Simulation summary

## cobalt(II) oxide (space group R-3m)
r²SCAN+U results
me*: 1.70 m0

## BaCo2S3 (space group Cmcm)
r2SCAN results
me*: 1.20 m0